Calculated properties

r²SCAN gives a neutral Pd vacancy (site 2 of 2) in Ba5Pd2Sn (space group Fmmm) (32-atom cell) (remark: doubtful: the moment doesn't fit the electron count, so bands are partly filled on this k-mesh) a calculated highest occupied to lowest unoccupied eigenvalue gap of 0.000 eV.
mTASK predicts that a neutral Co antisite on the Si site (CoSi) (site 2 of 3) in Co2WSi3 (space group P-4m2) (24-atom host supercell) (remark: doubtful: the moment doesn't fit the electron count, so bands are partly filled on this k-mesh) has a calculated highest occupied to lowest unoccupied eigenvalue gap of 0.000 eV.
MS-PBEl predicts that Ni substituting for Te (NiTe) (3-fold site) in rhombohedral arsenic tritelluride (site fraction 1/21) has a calculated highest occupied to lowest unoccupied eigenvalue gap of 0.085 eV.
HSE06 gives Sn substituting for In (SnIn) (next to 3 As and 1 Sb) in ordered In0.2Al0.8As0.5Sb0.5 (space group P1) (site fraction 1/4) a calculated highest occupied to lowest unoccupied eigenvalue gap of 0.000 eV.
AM05 predicts that a neutral In antisite on the Al site (InAl) in ordered In0.5Al0.5As0.5Sb0.5 (space group P3m1) (36-atom host supercell) has a calculated highest occupied to lowest unoccupied eigenvalue gap of 0.000 eV.
BLYP predicts that Se substituting for Te (SeTe) in Ag2CdSnTe4 (space group I-42m) (site fraction 1/16) has a calculated highest occupied to lowest unoccupied eigenvalue gap of 0.000 eV.
PBE0-1/3 predicts that Li substituting for Mg (LiMg) (site 1 of 2) in Mg2MoInO6 (space group R3) (site fraction 1/8) has a calculated highest occupied to lowest unoccupied eigenvalue gap of 3.316 eV, a total magnetic moment per cell of 3 μ_B and a maximum local spin moment of 0.556 μ_B.
PBEsol gives P substituting for Te in Ba6S5Te (space group C2/m) (1 in 4) a calculated highest occupied to lowest unoccupied eigenvalue gap of 0.188 eV.
HSE06 gives Fe substituting for Cu (FeCu) in stannite Cu2CdSnTe4 (site fraction 1/8) a calculated highest occupied to lowest unoccupied eigenvalue gap of 0.501 eV, a total magnetic moment per cell of 3 μ_B and a maximum local spin moment of 3.011 μ_B.
HSE06 gives Sn substituting for S (SnS) in rock-salt lead(II) sulfide (site fraction 1/16) a calculated highest occupied to lowest unoccupied eigenvalue gap of 0.000 eV.
vdW-DF2 gives Bi substituting for Sn (BiSn) (site 1 of 3) in ordered Sn0.1875Si0.3125Ge0.5 (space group Pm) (site fraction 1/6) a calculated highest occupied to lowest unoccupied eigenvalue gap of 0.000 eV.
HSE06 gives Sb substituting for Ge (site 3 of 4) in Ge7Si3 (space group I-4m2) (1 in 21) a calculated highest occupied to lowest unoccupied eigenvalue gap of 0.000 eV.